{"formula": "amorphous Al76Si12Zr12 oxide", "xc": "r2SCAN+rVV10", "remark": "a learned potential made the glass", "electronic dielectric constant": 3.00, "static dielectric constant": 9.71}
{"formula": "amorphous (TiO₂)₀.₆₄₉(La₂O₃)₀.₂₁₆(Nb₂O₅)₀.₁₃₅", "xc": "r2SCAN+rVV10", "remark": "a learned potential made the glass", "electronic dielectric constant": 4.79, "static dielectric constant": 25.0}
{"formula": "amorphous (Al₂O₃)₀.₃₂₅(SiO₂)₀.₃₇₁(HfO₂)₀.₃₀₅", "xc": "r2SCAN+rVV10", "remark": "a learned potential made the glass", "electronic dielectric constant": 2.96, "static dielectric constant": 9.09}
{"formula": "amorphous (SnO₂)₀.₇₂₆(In₂O₃)₀.₁₂₇(Ga₂O₃)₀.₀₈₉(Al₂O₃)₀.₀₅₇", "xc": "r2SCAN+rVV10", "remark": "a learned potential made the glass", "electronic dielectric constant": 4.17, "static dielectric constant": 14.1}
{"formula": "amorphous In75Sn25 oxide", "xc": "r2SCAN+rVV10", "remark": "a learned potential made the glass", "electronic dielectric constant": 4.50, "static dielectric constant": 17.0}